Task: estimate the r²SCAN + SOC result for electrons in Y2GeTaN5 (Cmc21) (remark: The undoped crystal's own electrons and holes change the coefficient by 10 μV/K or more up to 10¹⁹ per cm³ at 900 K, and the second set's often at heavier doping and lower temperature too. Those values hang on the gap, and on giving electrons and holes the same relaxation time. r2SCAN usually makes a gap too narrow. HSE06 gives these bands a gap of 1.14 eV).
Answer: Seebeck coefficient α for a doping density of 1e+18/cm³ at 300 K -411 uV/K, Seebeck coefficient α for a doping density of 1e+19/cm³ at 300 K -220 uV/K and Seebeck coefficient α for a doping density of 1e+20/cm³ at 300 K -75 uV/K

Task: estimate the HSE06 + SOC result for holes in AgCuCdSiS4 (I-4).
Answer: Seebeck coefficient α for a doping density of 1e+18/cm³ at 300 K 614 uV/K, Seebeck coefficient α for a doping density of 1e+19/cm³ at 300 K 419 uV/K, Seebeck coefficient α for a doping density of 1e+20/cm³ at 300 K 239 uV/K and Seebeck coefficient α for a doping density of 1e+21/cm³ at 300 K 102 uV/K

Task: estimate the r²SCAN + SOC result for free holes in samarium oxybromide (SmOBr) (P4/nmm).
Answer: Seebeck coefficient α for a doping density of 1e+18/cm³ at 300 K 627 uV/K, Seebeck coefficient α for a doping density of 1e+19/cm³ at 300 K 430 uV/K, Seebeck coefficient α for a doping density of 1e+20/cm³ at 300 K 241 uV/K and Seebeck coefficient α for a doping density of 1e+21/cm³ at 300 K 86 uV/K

Q: What does HSE06 + SOC give for electrons in MgGaAlTe2Se2 (P1)?
A: The Seebeck coefficient α for a doping density of 1e+18/cm³ at 300 K is -418 uV/K, the Seebeck coefficient α for a doping density of 1e+19/cm³ at 300 K is -231 uV/K, the Seebeck coefficient α for a doping density of 1e+20/cm³ at 300 K is -97 uV/K and the Seebeck coefficient α for a doping density of 1e+21/cm³ at 300 K is -32 uV/K.

Task: estimate the HSE06 + SOC result for electrons in Li6MoN4 (P42/nmc).
Answer: Seebeck coefficient α for a doping density of 1e+18/cm³ at 300 K -626 uV/K, Seebeck coefficient α for a doping density of 1e+19/cm³ at 300 K -428 uV/K, Seebeck coefficient α for a doping density of 1e+20/cm³ at 300 K -236 uV/K and Seebeck coefficient α for a doping density of 1e+21/cm³ at 300 K -82 uV/K

Task: estimate the r²SCAN + SOC result for free carriers (electrons) in Ag2HgGeTe4 (I-4) (remark: The undoped crystal's own electrons and holes change the coefficient by 10 μV/K or more up to 10¹⁸ per cm³ at 300 K, up to 10¹⁹ at 600 K and up to 10²⁰ at 900 K, and the second set's often at heavier doping and lower temperature too. Those values hang on the gap, and on giving electrons and holes the same relaxation time. r2SCAN usually makes a gap too narrow. HSE06 gives these bands a gap of 0.33 eV).
Answer: Seebeck coefficient α for a doping density of 1e+18/cm³ at 300 K -85 uV/K, Seebeck coefficient α for a doping density of 1e+19/cm³ at 300 K -72 uV/K and Seebeck coefficient α for a doping density of 1e+20/cm³ at 300 K -64 uV/K

Q: What does r²SCAN + SOC give for free holes in TaMnFeGe (F-43m) (remark: The undoped crystal's own electrons and holes change the coefficient by 10 μV/K or more up to 10¹⁸ per cm³ at 600 K and up to 10¹⁹ at 900 K, and the second set's often at heavier doping and lower temperature too. Those values hang on the gap, and on giving electrons and holes the same relaxation time. HSE06 gives these bands a gap of 1.21 eV)?
A: The Seebeck coefficient α for a doping density of 1e+18/cm³ at 300 K is 472 uV/K, the Seebeck coefficient α for a doping density of 1e+19/cm³ at 300 K is 285 uV/K, the Seebeck coefficient α for a doping density of 1e+20/cm³ at 300 K is 143 uV/K and the Seebeck coefficient α for a doping density of 1e+21/cm³ at 300 K is 47 uV/K.

Q: What does r²SCAN + SOC give for free holes in Sr2Ca2Bi2S (I4/mmm) (remark: The undoped crystal's own electrons and holes change the coefficient by 10 μV/K or more up to 10¹⁸ per cm³ at 900 K, and the second set's often at heavier doping and lower temperature too. Those values hang on the gap, and on giving electrons and holes the same relaxation time. r2SCAN usually makes a gap too narrow)?
A: The Seebeck coefficient α for a doping density of 1e+18/cm³ at 300 K is 339 uV/K, the Seebeck coefficient α for a doping density of 1e+19/cm³ at 300 K is 168 uV/K and the Seebeck coefficient α for a doping density of 1e+20/cm³ at 300 K is 76 uV/K.

Q: What does HSE06 + SOC give for free holes in MgHfPt2Sb2 (I-42d)?
A: The Seebeck coefficient α for a doping density of 1e+18/cm³ at 300 K is 214 uV/K, the Seebeck coefficient α for a doping density of 1e+19/cm³ at 300 K is 128 uV/K and the Seebeck coefficient α for a doping density of 1e+20/cm³ at 300 K is 66 uV/K.

Task: estimate the HSE06 + SOC result for free holes in LaIr4B4 (P42/n).
Answer: Seebeck coefficient α for a doping density of 1e+18/cm³ at 300 K 5 uV/K, Seebeck coefficient α for a doping density of 1e+19/cm³ at 300 K 5 uV/K, Seebeck coefficient α for a doping density of 1e+20/cm³ at 300 K 4 uV/K and Seebeck coefficient α for a doping density of 1e+21/cm³ at 300 K -5 uV/K

Task: estimate the r²SCAN + SOC result for holes in BaPbSi2O6 (Cmcm).
Answer: Seebeck coefficient α for a doping density of 1e+18/cm³ at 300 K 723 uV/K, Seebeck coefficient α for a doping density of 1e+19/cm³ at 300 K 525 uV/K, Seebeck coefficient α for a doping density of 1e+20/cm³ at 300 K 327 uV/K and Seebeck coefficient α for a doping density of 1e+21/cm³ at 300 K 138 uV/K

Task: estimate the hybrid DFT (HSE06) result for free carriers (electrons) in Rb2KHoF6 (Fm-3m).
Answer: Seebeck coefficient α for a doping density of 1e+18/cm³ at 300 K -412 uV/K, Seebeck coefficient α for a doping density of 1e+19/cm³ at 300 K -220 uV/K and Seebeck coefficient α for a doping density of 1e+20/cm³ at 300 K -72 uV/K

Q: What does HSE06 + SOC give for electrons in HgGa4P4Se (R3m)?
A: The Seebeck coefficient α for a doping density of 1e+18/cm³ at 300 K is -233 uV/K, the Seebeck coefficient α for a doping density of 1e+19/cm³ at 300 K is -107 uV/K, the Seebeck coefficient α for a doping density of 1e+20/cm³ at 300 K is -112 uV/K and the Seebeck coefficient α for a doping density of 1e+21/cm³ at 300 K is -45 uV/K.

Task: estimate the HSE06 + SOC result for free holes in Rb2U3O8(TeO3)2 (P-1).
Answer: Seebeck coefficient α for a doping density of 1e+18/cm³ at 300 K 630 uV/K, Seebeck coefficient α for a doping density of 1e+19/cm³ at 300 K 432 uV/K, Seebeck coefficient α for a doping density of 1e+20/cm³ at 300 K 240 uV/K and Seebeck coefficient α for a doping density of 1e+21/cm³ at 300 K 75 uV/K

Task: estimate the HSE06 + SOC result for free carriers (electrons) in BaMgPF (P4/nmm).
Answer: Seebeck coefficient α for a doping density of 1e+18/cm³ at 300 K -412 uV/K, Seebeck coefficient α for a doping density of 1e+19/cm³ at 300 K -221 uV/K and Seebeck coefficient α for a doping density of 1e+20/cm³ at 300 K -76 uV/K

Task: estimate the HSE06 + SOC result for holes in AgAuS (P21/m).
Answer: Seebeck coefficient α for a doping density of 1e+18/cm³ at 300 K 442 uV/K, Seebeck coefficient α for a doping density of 1e+19/cm³ at 300 K 252 uV/K, Seebeck coefficient α for a doping density of 1e+20/cm³ at 300 K 99 uV/K and Seebeck coefficient α for a doping density of 1e+21/cm³ at 300 K 28 uV/K

Q: What does HSE06 + SOC give for free carriers (electrons) in Ca2ZnO3 (Cmc21)?
A: The Seebeck coefficient α for a doping density of 1e+18/cm³ at 300 K is -381 uV/K, the Seebeck coefficient α for a doping density of 1e+19/cm³ at 300 K is -193 uV/K and the Seebeck coefficient α for a doping density of 1e+20/cm³ at 300 K is -58 uV/K.

Q: What does r²SCAN + SOC give for electrons in CaTaO2N (Pmc21)?
A: The Seebeck coefficient α for a doping density of 1e+18/cm³ at 300 K is -478 uV/K, the Seebeck coefficient α for a doping density of 1e+19/cm³ at 300 K is -285 uV/K, the Seebeck coefficient α for a doping density of 1e+20/cm³ at 300 K is -134 uV/K and the Seebeck coefficient α for a doping density of 1e+21/cm³ at 300 K is -76 uV/K.

Task: estimate the r²SCAN + SOC result for holes in InV3O9 (C2/c) (remark: The holes are so heavy that they may hop rather than move in bands, which the calculation assumes).
Answer: Seebeck coefficient α for a doping density of 1e+18/cm³ at 300 K 740 uV/K, Seebeck coefficient α for a doping density of 1e+19/cm³ at 300 K 542 uV/K, Seebeck coefficient α for a doping density of 1e+20/cm³ at 300 K 343 uV/K and Seebeck coefficient α for a doping density of 1e+21/cm³ at 300 K 143 uV/K

Task: estimate the HSE06 + SOC result for free carriers (electrons) in BaMgAs2 (Fmm2).
Answer: Seebeck coefficient α for a doping density of 1e+18/cm³ at 300 K -180 uV/K, Seebeck coefficient α for a doping density of 1e+19/cm³ at 300 K -142 uV/K and Seebeck coefficient α for a doping density of 1e+20/cm³ at 300 K -38 uV/K

Task: estimate the r²SCAN + SOC result for electrons in TlSmS2 (R-3m).
Answer: Seebeck coefficient α for a doping density of 1e+18/cm³ at 300 K -660 uV/K, Seebeck coefficient α for a doping density of 1e+19/cm³ at 300 K -462 uV/K, Seebeck coefficient α for a doping density of 1e+20/cm³ at 300 K -267 uV/K and Seebeck coefficient α for a doping density of 1e+21/cm³ at 300 K -94 uV/K

Q: What does r²SCAN + SOC give for free holes in ordered CuGaTe1.5S0.5 (C2) (remark: The undoped crystal's own electrons and holes change the coefficient by 10 μV/K or more up to 10¹⁸ per cm³ at 900 K, and the second set's often at heavier doping and lower temperature too. Those values hang on the gap, and on giving electrons and holes the same relaxation time. r2SCAN usually makes a gap too narrow. HSE06 gives these bands a gap of 1.36 eV)?
A: The Seebeck coefficient α for a doping density of 1e+18/cm³ at 300 K is 428 uV/K, the Seebeck coefficient α for a doping density of 1e+19/cm³ at 300 K is 246 uV/K, the Seebeck coefficient α for a doping density of 1e+20/cm³ at 300 K is 111 uV/K and the Seebeck coefficient α for a doping density of 1e+21/cm³ at 300 K is 45 uV/K.

Task: estimate the r²SCAN + SOC result for free holes in thorium diselenide (ThSe2) (Pnma) (remark: The undoped crystal's own electrons and holes change the coefficient by 10 μV/K or more up to 10¹⁸ per cm³ at 900 K, and the second set's often at heavier doping and lower temperature too. Those values hang on the gap, and on giving electrons and holes the same relaxation time. r2SCAN usually makes a gap too narrow. HSE06 gives these bands a gap of 1.03 eV).
Answer: Seebeck coefficient α for a doping density of 1e+18/cm³ at 300 K 414 uV/K, Seebeck coefficient α for a doping density of 1e+19/cm³ at 300 K 231 uV/K, Seebeck coefficient α for a doping density of 1e+20/cm³ at 300 K 117 uV/K and Seebeck coefficient α for a doping density of 1e+21/cm³ at 300 K 50 uV/K

Task: estimate the r²SCAN + SOC result for free carriers (electrons) in Ba2P7Cl (P21/m).
Answer: Seebeck coefficient α for a doping density of 1e+18/cm³ at 300 K -499 uV/K, Seebeck coefficient α for a doping density of 1e+19/cm³ at 300 K -303 uV/K, Seebeck coefficient α for a doping density of 1e+20/cm³ at 300 K -129 uV/K and Seebeck coefficient α for a doping density of 1e+21/cm³ at 300 K -44 uV/K